| formula | space group | method | result |
|---|---|---|---|
| ScTi2V | P4/mmm | r²SCAN | mean spins by Hirshfeld partitioning (V) 1.73 μB |
| FeSc$_2$ | C2/m | r²SCAN | mean spins by Hirshfeld partitioning (Fe) 2.02 μB |
| InFeNb$_6$ | Pm$\bar{3}$ | r²SCAN | mean spins by Hirshfeld partitioning (Fe) 2.56 μB |
| Ti4CrSb2 | I4/mcm | r²SCAN | mean spins by Hirshfeld partitioning (Cr) 0.81 μB |
| Sc5Co2Cu | I4/mcm | r²SCAN | mean spins by Hirshfeld partitioning (Co) 0.53 μB |
| Ag6MnCl12 | R-3 | r²SCAN | mean spins by Hirshfeld partitioning (Mn) 3.98 μB |
| AlFeTa$_6$ | Pm$\bar{3}$ | r²SCAN | mean spins by Hirshfeld partitioning (Fe) 2.13 μB |
| PtMnCdO$_6$ | P$\bar{3}$1c | r²SCAN | mean spins by Hirshfeld partitioning (Mn) 2.59 μB |
| GaVFe$_2$ | P4/mmm | r²SCAN | mean spins by Hirshfeld partitioning (Fe) 2.11 μB |
| GaCrTi$_2$ | P4/mmm | r²SCAN | mean spins by Hirshfeld partitioning (Cr) 1.05 μB |
| CuCoZr$_2$ | Amm2 | r²SCAN | mean spins by Hirshfeld partitioning (Co) 1.05 μB |
| Ti4Fe2Ga5 | P2/m | r²SCAN | mean spins by Hirshfeld partitioning (Fe) 1.30 μB |
| InFeSc$_4$ | C2/c | r²SCAN | mean spins by Hirshfeld partitioning (Fe) 1.71 μB |
| CuFeZrSc | F$\bar{4}$3m | r²SCAN | mean spins by Hirshfeld partitioning (Fe) 1.61 μB |
| La4FeAg | C2/c | r²SCAN | mean spins by Hirshfeld partitioning (Fe) 2.06 μB |
| Co$_2$ZrSc$_2$ | P4/mbm | r²SCAN | mean spins by Hirshfeld partitioning (Co) 0.89 μB |